{"formula": "ZnCa3O", "sg": "Pm-3m", "xc": "r²SCAN+rVV10", "density of electronic states g(E) within roughly 0.2 eV on either side of the Fermi level [states/eV per atom]": 0.557}